CuAsSe (space group Pbcn); r2SCAN; modulus of rigidity: 29 GPa; tensile modulus: 75 GPa